Bi2 Te1 (space group P4/nmm, #129), 1 GPa / DFT (LDA) / density of states within about 0.2 eV of the Fermi level: 0.584 states/eV per atom
Mg1 S6 Zn5 (space group Cm, #8), 6 GPa / DFT-PBE / theoretical band gap: 2.5 eV
Ge1 N8 Si2 Sn3 (space group Imm2, #44) / DFT (LDA) / theoretical band gap: 1.0 eV
Be5 Sc1 (space group P6/mmm, #191), (0001) in-plane biaxial strain of -1.5% / RPBE / density of states within about 0.2 eV of the Fermi level: 0.278 states/eV per atom
O9 Pb3 Ti2 Zr1 (space group Cmmm, #65), 6 GPa / DFT-r2SCAN / hole mass (harmonic mean over directions): 0.481 m_e
rhombohedral potassium niobate / HSE06@PBE / theoretical band gap: 4.0 eV
Bi2 O6 Pb1 Ti1 (space group R3, #146), (0001) in-plane biaxial strain of -1% / DFT-PBEsol / strain normal to the (0001) plane: 1.901 %
O4 Ti1 V1 (space group Cmmm, #65), -0.5% axial strain in the [001] direction / PW91 / net moment: 0.2 μB/atom